{"formula": "reaction Al(C2H5)I2* → AlI2* + C2H5* on Al/Cu-terminated θ-CuAl2(101)", "xc": "rev-vdW-DF2", "remark": "this method puts whole depositions too far uphill", "reaction energy (each species adsorbed separately) [eV]": 0.31}
{"formula": "reaction SiH2Cl2* → SiHCl2* + H* on Si-terminated IrSi(011) (axes b < a < c) precovered with 2.5 CH2CHCH2 per nm²", "case": "1.57 nm² surface supercell", "xc": "RPBE//rev-vdW-DF2", "remark": "not checked against measurements", "reaction energy (each species adsorbed separately) [eV]": -0.62}